DFT results

rev-vdW-DF2 predicts that the reaction CHNH* → CNH* + H* on Ru(10-15) (remark: not checked against measurements) has a ΔrE for separately adsorbed species of -0.61 eV. RPBE//rev-vdW-DF2 gives the surface step H2O* + Br* → HBr* + OH* on the (111) face of molybdenum (remark: not checked against measurements) a ΔrE for separately adsorbed species of 1.42 eV. rev-vdW-DF2 gives the bimolecular surface reaction of RhCl(CO)2 and AlH3 adsorbates to AlH3Cl and Rh(CO)2 adsorbates on the (111) face of rhodium (remark: this method puts whole depositions too far uphill) a ΔrE for separately adsorbed species of -0.82 eV. r2SCAN+rVV10 predicts that the reaction O-[C5H13O2Si]* + HfCp(NMe2)3 → O-Hf(C5H5)(NMe2)2* + [C5H13O2Si]NMe2 (HfCp(NMe2)3 = (cyclopentadienyl)tris(dimethylamido)hafnium) at a full inhibitor layer of trimethoxy(propyl)silane (bound by Si(nPr)(OMe)3 + H* → SiC5H13O2* + CH4O; 2.8 per nm²), less one molecule per cell, on amorphous SiO2 with 4.1 OH/nm² (cell footprint 1.45 nm²) (remark: not checked against measurements; one patch of a glass that a learned potential made; the separated products may be too high; the slab has a lower form) has an overall energy change of reaction from isolated reactants to isolated products of 0.07 eV. rev-vdW-DF2 predicts that CH3C(O)NCH(a) → CH3C(O)NC(a) + H(a) on the Ir(111) facet (remark: not checked against measurements) has a ΔrE for separately adsorbed species of -0.26 eV. optB88-vdW//r2SCAN+rVV10 predicts that the reaction iPrOH → C3H7O* + H* (by C-H scission; iPrOH = isopropanol) on clean (110) surface of tungsten (cell footprint 1.13 nm²) (remark: not checked against measurements) has a final-state energy with products adsorbed, relative to reactants at infinite separation of -1.47 eV. HSE06-D3(BJ)//r2SCAN+rVV10 predicts that the reaction Cl* + H* → HCl(g) (recombinative desorption) at neighbouring atoms of two dimers in one row (Si-Cl and Si-H) on otherwise clean Si(001)-2×1 with an in-plane strain of +1.5% (cell cross-section 2.44 nm² parallel to the surface) (remark: not checked against measurements) has an E_rxn to fully separated products of 2.73 eV. r2SCAN+rVV10//rev-vdW-DF2 gives the reaction CNH2* → NH2* + C* on Si-terminated MnP-type RhSi(011) (axes b < a < c) (remark: not checked against measurements) a ΔrE for separately adsorbed species of -0.07 eV.